Computed values

| Compound | Space group | Functional | ΔEf [eV atom⁻¹] |
|---|---|---|---|
| TiPtCu | I4mm | r2SCAN meta-GGA | -0.68 |
| monoclinic Li10Ca3O5(BO3)2 | C2/m, #12 | r2SCAN meta-GGA | -2.45 |
| orthorhombic Ba2AuO3Br | Cmcm, #63 | r2SCAN meta-GGA | -1.94 |
| triclinic TlSi2BTe6 | P1, #1 | r2SCAN+rVV10 | -0.06 |